{"formula": "triclinic Ga2CaSbH2", "sg": "P1, triclinic", "xc": "G0W0@r²SCAN (with r²SCAN's spin-orbit coupling added)", "calculated Eg^dir (G0W0+SOC) [eV]": 1.41, "calculated energy of the minimum direct gap above Eg in G₀W₀ with SO coupling [eV]": 0.29}
{"formula": "orthorhombic GaKSbH", "sg": "Pmn2_1, orthorhombic", "xc": "HSE06", "calculated min. direct gap [eV]": 1.56, "density [g/cm³]": 3.72, "formation energy ΔEcp relative to the most competing phases [meV per atom]": 9}
{"formula": "rhombohedral Mg4CaSb2Te2", "sg": "R-3m, rhombohedral", "xc": "r²SCAN, averaged at 300 K", "average hole effective mass [m₀]": 0.95}
{"formula": "monoclinic VZnKO4", "sg": "Cc, monoclinic", "xc": "GW (G0W0@r²SCAN)", "calculated band gap [eV]": 6.05}
{"formula": "kieserite (MgSO4·H2O)", "xc": "HSE06", "calculated min. direct gap [eV]": 7.77}
{"formula": "CsSrAu4", "sg": "P6/mmm", "xc": "phonons alone in r²SCAN, at 300 K", "electron mean free path λ at 300 K (r2SCAN) [nm]": 12.1}
{"formula": "hexagonal AgI", "sg": "P-6m2, hexagonal", "xc": "r²SCAN+rVV10", "magnetic moment per atom [μB per atom]": 0.00}
{"formula": "tetragonal Al2Zn2Ca", "sg": "I4/mmm, tetragonal", "xc": "r²SCAN+rVV10", "magnetic moment per atom [μB per atom]": 0.00}
{"formula": "SrZnGe", "sg": "P63/mmc", "xc": "r2SCAN", "density [g/cm³]": 5.11, "formation energy ΔEcp relative to the most competing phases [meV per atom]": -82, "cohesion energy [eV atom⁻¹]": 3.01, "D(EF) [per eV per atom]": 0.14}
{"formula": "monoclinic MoO5Se", "sg": "P2_1/m, monoclinic", "xc": "r²SCAN+rVV10", "formation energy per atom [eV atom⁻¹]": -1.50}
{"formula": "monoclinic Sc7Na3S12", "sg": "P2/m, monoclinic", "xc": "r2SCAN", "magnetic moment per atom [μB per atom]": 0.00}
{"formula": "cubic AlPtSi", "sg": "F-43m, cubic", "case": "wavelength: 633, thickness: 10", "xc": "PBEsol, for the best-conducting or the mean polarisation", "energy of the lowest-lying plasmon mode for the most conducting or the mean polarization [eV]": 18.78}